Computed values

Compound, Symmetry, System, Functional, Remark, Result
RhMnAsO, P4/nmm, -, GGA-PBEsol, -, density of states within about 0.4 eV of the Fermi level 0.352 states/eV per atom; largest spin moment on one atom 3.608 μB
Au3BaGe, P4/nmm, -, vdW-DF3-opt2, -, density of states within about 0.4 eV of the Fermi level 0.369 states/eV per atom
ordered Mg0.25Zn0.75Cu, P4/mmm, "indium on the zinc site (site 3 of 3), 1 in every 12 substituted", BEEF-vdW, -, density of states within about 0.4 eV of the Fermi level 0.253 states/eV per atom
Ni3W4, P1, -, HSE06, -, density of states within about 0.4 eV of the Fermi level 0.619 states/eV per atom
Al4ScY, F-43m, "zirconium on the scandium site, 1 in every 8 substituted", GGA-PBEsol, -, density of states within about 0.4 eV of the Fermi level 0.544 states/eV per atom
Pd9Ni2Te, P4/mmm, "Mn substituting for Pd (site 2 of 4), 1 in 18", r²SCAN+rVV10, "doubtful: the cells may be in different spin or electronic states, so their differences needn't come from the stated change", density of states within about 0.4 eV of the Fermi level 0.840 states/eV per atom; spin polarisation near the Fermi level -31.86 %; net spin moment of the cell 11.97 μB; largest spin moment on one atom 4.199 μB
Cr5V, Cmmm, "neutral missing chromium atom (next to 4 Cr and 4 V), 24 atoms/cell", GGA-PBEsol, -, density of states within about 0.4 eV of the Fermi level 0.741 states/eV per atom
InZn2Au2, I4/mmm, "tin on the indium site, 1 in every 5 substituted", r²SCAN, -, density of states within about 0.4 eV of the Fermi level 0.298 states/eV per atom
Ti2S3, P-31c, -, r²SCAN+D3(BJ), -, density of states within about 0.4 eV of the Fermi level 0.576 states/eV per atom
Zr4N5, C2/m, "neutral Zr vacancy (site 1 of 2), 27-atom cell", HSE06, -, density of states within about 0.4 eV of the Fermi level 0.268 states/eV per atom
Ni3RhCa2Sb4, P-4m2, "neutral missing antimony atom (site 3 of 3), 30 atoms/cell", r²SCAN, -, density of states within about 0.4 eV of the Fermi level 0.574 states/eV per atom
VHfN2, P4/mmm, -, r²SCAN+D3(BJ), -, density of states within about 0.4 eV of the Fermi level 0.750 states/eV per atom
TiTa5C5Si, Cm, -, BLYP, -, density of states within about 0.4 eV of the Fermi level 0.338 states/eV per atom
Sn3LaBa4O12, Im-3m, -, r²SCAN, -, density of states within about 0.4 eV of the Fermi level 0.637 states/eV per atom
Cr3CN, Cmcm, "oxygen on the nitrogen site, 1 in every 6 substituted", GGA-PBEsol, doubtful: the cell isn't fully relaxed, density of states within about 0.4 eV of the Fermi level 0.800 states/eV per atom
tetragonal AlPt3, P4/mbm, "manganese on the aluminum site, 1 in every 8 substituted", r²SCAN, -, density of states within about 0.4 eV of the Fermi level 0.557 states/eV per atom; spin polarisation near the Fermi level 3.62 %; net spin moment of the cell 5.021 μB; largest spin moment on one atom 4.170 μB
BiY4Te2S, Imma, -, r²SCAN, -, density of states within about 0.4 eV of the Fermi level 0.468 states/eV per atom
Pt2Pd2CoFe5, Pmm2, -, GGA-PBEsol, -, density of states within about 0.4 eV of the Fermi level 0.886 states/eV per atom; spin polarisation near the Fermi level -42.33 %; largest spin moment on one atom 2.926 μB; energy of mixing from Fe5CoPt4 and Fe5CoPd4 in the Pmmm structure -2.793 meV/atom
ordered ZrCuGe0.5Si0.5P, P-4m2, "neutral zirconium self-interstitial, 32 atoms/cell", HSE03, -, density of states within about 0.4 eV of the Fermi level 0.235 states/eV per atom
CaMgSn, Pnma, "Cd substituting for Mg, 12.5% Cd", r²SCAN, -, density of states within about 0.4 eV of the Fermi level 0.125 states/eV per atom
B2 UAs, -, "lead on the arsenic site, 1 in every 16 substituted", r²SCAN, -, density of states within about 0.4 eV of the Fermi level 1.149 states/eV per atom; spin polarisation near the Fermi level 77.19 %; net spin moment of the cell 46.86 μB; largest spin moment on one atom 2.820 μB
Ca2Pd3AuSi4, P-4m2, "neutral Pd vacancy (site 3 of 3), 40-atom cell", GGA-PBEsol, -, density of states within about 0.4 eV of the Fermi level 0.474 states/eV per atom
In2Cu3, P-3m1, "neutral missing copper atom (11-fold site), 45 atoms/cell", vdW-DF2, -, density of states within about 0.4 eV of the Fermi level 0.216 states/eV per atom
WNbSSe3, Pmn21, "tellurium on the sulfur site, 1 in every 4 substituted", LDA, -, density of states within about 0.4 eV of the Fermi level 0.469 states/eV per atom